Computed values

Crystal, Space group, Functional, Remark, RPBE ΔΔE_ads (H − CH3) [eV]
HfNi4P2, P42/mnm, RPBE, −0.84 eV on another face, -1.16
LaNi2GeSb, P4/nmm, RPBE, −0.80 eV on another face, -1.23
PtIn, C2/m, RPBE, −0.84 eV on another face, -1.06